dhcp La in P63/mmc / r2SCAN+rVV10 / local spin moment on La 0.00 μ_B